Computed values

With AM05, we obtain for monoclinic FLaLuNSe (C2/m) (remark: doubtful: the cell and its end members may not have kept one structure) a mixing energy relative to La2NSeF and Lu2NSeF in the C2/m structure of 56.93 meV atom⁻¹.